Computed values

FeOCl-type ZrNBr, isolated sheet, thickness of 2 layers | HSE06@PBE | electron affinity 3.92 eV
PtSeTe (#156), sulfur substitutional on selenium, substitution level 1/9 | PBE+D3(BJ) | lattice constant a 3.914 Å | lattice constant c 4.885 Å | mean distance from the doped site to its 3 nearest neighbours 2.495 Å | change in volume per atom -0.739 %